Calculated properties

aqueous conversion of [VO(C6H4O2)(H2O)3] (distorted octahedral, doublet, ligand bound by 2 phenolic O) to [VO(C6H4O2)(H2O)2] (square pyramidal, doublet, ligand bound by 2 phenolic O), balanced by liquid water; ligand, in any protonation state: catecholate by LC-ωPBE-D3(BJ)/SMD//B3LYP-D4 with no outer waters (remark: not checked against measurements) => ΔG°(25 °C) -8.6 kJ/mol
splitting of chemisorbed H₂O into adsorbed OH and a hydrogen adatom on Al-terminated Ni₂Al₃(101̄1) by harmonic transition-state theory on rev-vdW-DF2 (remark: this method missed its lab check on barriers) => base-10 logarithm of the forward reaction rate constant in s⁻¹ at 200 °C 11.1, base-10 logarithm of the forward reaction rate constant in s⁻¹ at 300 °C 11.3, base-10 logarithm of the forward reaction rate constant in s⁻¹ at 400 °C 11.4, log₁₀(k_−1/s⁻¹), reverse step, per site with θ = 1 for each reacting adsorbate, T = 300 °C -2.2, base-10 logarithm of the reactive sticking coefficient at 300 °C 0.0
4H-SiC (P63mc), Au on Si's site, 4H polytype, charge 0, spin 3/2, on the hexagonal site of Si, about C3v symmetry, nucleus: C with 4 Si at 1.88 to 1.89 Å, 4.77 Å from the atom with the most spin, mean of 3 alike by r2SCAN on HSE06 geometries (remark: in a test radical the isotropic part was over 25% off the all-electron value) => ¹³C isotropic hyperfine parameter a_iso 5.76 MHz, b(¹³C) (where A∥ = a + 2b) 1.32 MHz
(0001)-oriented α-Al₂O₃ with a hydroxylated surface (15.3 bridging OH sites/nm²), band of the O-H stretch of OH bonded to two Al (the higher in wavenumber of 2 such; 2 modes per cell) at the reacting site before the step O-H* + Ru(EtCp)2 → O-Ru(EtCp)* + EtCpH, 1.4 nm² per periodic cell by DFT-PBEsol (remark: such values missed their lab check in r2SCAN+rVV10) => intensity-weighted band center in the harmonic approximation 3757 1/cm
monolayer AlGaSeTe₂ in the α-In₂Se₃ structure (bottom to top: Te-Al-Se-Ga-Te), also polar but AbBaC-stacked, fixed at the polar form's lattice parameter, the polar form having its fourfold metal underneath by r2SCAN+rVV10 (remark: not checked against measurements; the gap closes away from the polar form, so it's sensitive to the k-mesh; the polar form is unstable) => energy relative to the polar phase 9.54 meV per 5-atom cell
silicon (100) surface in the 2×1 reconstruction with one chlorine atom at each end of every dimer, etch step (*Si)2(*SiCl)Si• + Cl2(g) → (*Si)2(*SiCl)SiCl + Cl(g) (the dangling bond taking Cl from Cl2), A_cell = 1.18 nm² by RPBE//r2SCAN+rVV10 (remark: not checked against measurements; a state is metallic, and so sensitive to the k-mesh; the by-product is still bonded) => energy required to desorb the volatile reaction product 0.50 eV
Pca2_1 Hf₀.₅Zr₀.₅O₂(111) ferroelectric capacitor with Pt(111) electrodes under short-circuit boundary conditions, 6 cation planes thick, ordered alloy, fcc Pt strained to fit the film, abrupt single-domain model, polarization counted from cubic fluorite, with 1/2 H added for each outermost cation at its top interface, polarized toward the top interface, at the interface that the polarization points toward by r2SCAN+rVV10 (remark: not checked against measurements; an electrode reconstructed) => maximum height of the film's O atoms above its outermost cation plane 0.85 Å
a shorted capacitor of tetragonal (P4mm) PbTiO3 (001) between Ir(001) electrodes, 16 cation planes thick, ending in TiO2 below and PbO above, fcc Ir strained to fit the film, abrupt single-domain model, at the bottom electrode by LDA on r2SCAN+rVV10 geometries (remark: the same calculation in r2SCAN+rVV10 missed its lab check; carriers spilled into the film in r2SCAN+rVV10, so barriers and fields reflect a pinned band edge, not the interface; includes any change in the interface's bonding) => electron barrier change ΔΦ_n upon polarization switching (away from the electrode minus toward it) 0.95 eV
aqueous Si-Cl hydrolysis on post-halogen-etch Si (Si(SiH₃)₃-Cl cluster) with H₃O⁺ as the acid, with 1 more explicit water and 1 M etchant, direct path bypassing any adduct by r2SCAN-D4/SMD//B3LYP-D4 (remark: this method missed its lab check; the change with temperature is unreliable; rough, as its top isn't a saddle; with so few waters the barrier may be far off) => log10 of the per-bond transition state theory rate in s⁻¹ at 80 °C in 1 M etchant -6.3, log10 of the per-bond transition state theory rate in s⁻¹ at 160 °C in 1 M etchant -4.1
near-interface interstitial O atom in the Al₂SiO₅-on-GaN(0001) stack, 5.4 Å into the GaN from interface 2, the N face, (000-1), of GaN against Al2SiO5, bonded to 4 Ga at charge +2, bonded to 3 Ga at charge -2 by DFT-HSE06 (remark: one site in one model; includes a wider rearrangement of the stack; the defect moves or rebonds away from this site; this method missed its lab check; includes rebonding) => optical (vertical) defect level for charge +1 → 0, referenced to the valence band edge of GaN 2.81 eV, reorganization energy in the final charge state, q = +1 → 0 1.22 eV, optical (vertical) defect level for charge 0 → +1, referenced to the valence band edge of GaN -0.10 eV, reorganization energy in the final charge state, q = 0 → +1 1.69 eV, mass-weighted displacement ΔQ between charge states +1 and 0 11.3 amu^½ Å
amorphous In-Zn oxide (In:Zn = 5:1), O atom (bonded to 4 In at 2.14 to 2.28 Å), defect-free, quenched sample 4 by DFT-r2SCAN (remark: such values missed their lab check; a learned potential made the glass; the sign means little, as η is near 1) => ¹⁷O QCC (C_Q) -1.60 MHz, η_Q 0.96
HfO₂(001) (monoclinic, hydroxylated, bridging OH at 7.6 nm⁻²), C atom (bonded to H, 2 C and Hf, and to Hf of the surface) of intact adsorbed HfCp(NMe2)3, coverage 0.95 × 10¹⁴ cm⁻² by r2SCAN+rVV10 (remark: partly dissociated, with a bond stretched by over 18%; at best metastable, as a reacted form is lower) => d(C–H) 1.08 Å, lower end of the C–C bond-length range 1.41 Å, d_max(C–C) 1.44 Å, d(C–Hf) 2.73 Å, adsorbate–substrate bond distance d(C–Hf) 2.78 Å, vertical offset Δz from the highest non-H atom of the pre-adsorption surface 1.4 Å